A surface Co atom (bonded to 9 Co, and to F of the adsorbate; level with the adsorbate-free surface's top heavy atom; one of 6 alike) beside the adsorbed product of the step WF5* → WF4* + F* (earlier: WF6 dissociates at its bond to F) on clean Co(0001) (surface concentration Γ = 1.19 nm⁻²) was studied in PBEsol ΔSCF on r2SCAN+rVV10 geometries (remark: its lab check passed, but had no case like this; its calibration, in a metal, may not carry over; the product may have lower forms; about the mean of a spin-split line), where its core-level Co 2p3/2 binding energy (from the Fermi level, calibrated to one measured line) equals 778.14 eV.